Calculated properties

We ran DFT-LDA on Y$_2$AgCu$_3$ (P4mm, No. 99) (remark: doubtful: it includes the strain energy of another functional's geometry) and found that its E$_f$ is -0.17 eV atom⁻¹. We ran PET-OMat-S (machine-learned potential) on CaRhP (P6$_3$/mmc, No. 194) and found that its E$_f$ is -1.00 eV atom⁻¹. When MgLaNi4 (F-43m) is calculated with vdW-DF2, the E$_f$ is -0.38 eV atom⁻¹. We ran DFT (PBEsol) on CoNiCu$_{10}$ (C2/m, No. 12) and found that its E$_f$ is 0.06 eV atom⁻¹. We ran MS2 on LuCu$_2$ (Fd-3m, No. 227) (remark: doubtful: it includes the strain energy of another functional's geometry) and found that its E$_f$ is -0.18 eV atom⁻¹. When TaNb$_2$Mn$_3$Co$_3$Ga$_3$ (Imm2, No. 44) is calculated with MACE-MPA-0 (machine-learned potential), the E$_f$ is -0.25 eV atom⁻¹. We ran PET-OMAD-S (machine-learned potential) on TiNb3Al4 (Pm) and found that its E$_f$ is -0.28 eV atom⁻¹. When RhGa$_2$In (I-4m2, No. 119) is calculated with DFT (r2SCAN), the E$_f$ is -0.11 eV atom⁻¹. When GaBNAs (Pmc2$_1$, No. 26) is calculated with DFT (PBEsol), the E$_f$ is -0.20 eV atom⁻¹. We ran rev-vdW-DF2 on Zr$_2$SnPtSe$_4$Te$_4$ (Cm, No. 8) (remark: doubtful: it includes the strain energy of another functional's geometry) and found that its E$_f$ is -0.66 eV atom⁻¹. When LiAlSi$_2$O$_6$ (C222, No. 21) is calculated with SCAN+rVV10 (remark: doubtful: it includes the strain energy of another functional's geometry), the E$_f$ is -3.13 eV atom⁻¹. Experimentally, LiAlSi2O6 (α-spodumene, C2/c) has a formation enthalpy of -729.4 kcal/mol. When Al$_5$P$_2$AsN$_2$ (I-4m2, No. 119) is calculated with DFT (PBEsol), the E$_f$ is -0.68 eV atom⁻¹. We ran DFT (PBEsol) on Cs$_2$CdS$_2$ (Ibam, No. 72) and found that its E$_f$ is -1.04 eV atom⁻¹. We ran DFT-LDA on RbSe (Immm, No. 71) (remark: doubtful: it includes the strain energy of another functional's geometry) and found that its E$_f$ is -0.89 eV atom⁻¹. When Sn$_2$ZnO$_3$ (C2/m, No. 12) is calculated with BEEF-vdW, the E$_f$ is -1.13 eV atom⁻¹. When Ag$_2$CrO$_2$ (P-3m1, No. 164) is calculated with DFT (r2SCAN), the E$_f$ is -1.33 eV atom⁻¹. We ran DFT-LDA on CrB$_2$ (P6$_3$/mmc, No. 194) and found that its E$_f$ is -0.46 eV atom⁻¹. In the lab, CrB2 (P6/mmm) shows a formation enthalpy of -30 kcal/mol (298 K). When LaY$_2$LuO$_6$ (P3m1, No. 156) is calculated with SCAN+rVV10 (remark: doubtful: it includes the strain energy of another functional's geometry), the E$_f$ is -3.88 eV atom⁻¹. We ran PET-OMat-S (machine-learned potential) on In$_6$Bi$_3$Pt (Cm, No. 8) (remark: doubtful: it relaxed to a cell whose proportions differ from the given one's by over 8%) and found that its E$_f$ is -0.08 eV atom⁻¹. When Ti3Zn2Ga (P4/mmm) is calculated with SCAN+rVV10, the E$_f$ is -0.39 eV atom⁻¹. We ran DFT-LDA on Ga$_2$BNP$_2$ (Cm, No. 8) (remark: doubtful: it includes the strain energy of another functional's geometry) and found that its E$_f$ is -0.47 eV atom⁻¹. When Zr2PdN (R-3m) is calculated with hybrid DFT (HSE06) (remark: doubtful: it includes the strain energy of another functional's geometry), the E$_f$ is -1.17 eV atom⁻¹. When Ti$_3$Fe (Immm, No. 71) is calculated with optB88-vdW, the E$_f$ is -0.23 eV atom⁻¹. When wolframite-type InVO4 (P2/c) is calculated with DFT (r2SCAN), the E$_f$ is -2.26 eV atom⁻¹.